Task: estimate the AM05 result for a neutral Vac_Sn center in Sr2PbSnO6 (P2_1/c, #14) (40-atom supercell) (remark: doubtful: the moment doesn't fit the electron count, so bands are partly filled on this k-mesh).
Answer: calculated maximum bandgap in the neighbourhood of the Fermi energy 1.494 eV and calculated energy gap between occupied and unoccupied states 0.000 eV

Task: estimate the HSE12 result for In2Al3P2Sb3 (Cm).
Answer: calculated maximum bandgap in the neighbourhood of the Fermi energy 0.643 eV and calculated energy gap between occupied and unoccupied states 0.643 eV